The Sc-C pair (ScHf–CO) in monoclinic hafnium oxide (P21/c) (charge 0, spin 1/2, on the O site with 3 Hf at a mean 2.08 Å, about C1 symmetry, nucleus: O with 3 Hf at 2.04 to 2.11 Å, 2.73 Å from the atom with the most spin) was studied in HSE06, where its principal ¹⁷O hyperfine value (smallest in size) equals -6.50 MHz, its principal ¹⁷O hyperfine value (middle in size) equals -6.68 MHz, its principal ¹⁷O hyperfine value (largest in size) equals -25.2 MHz and its core-polarization part of the isotropic ¹⁷O hyperfine coupling equals 4.96 MHz.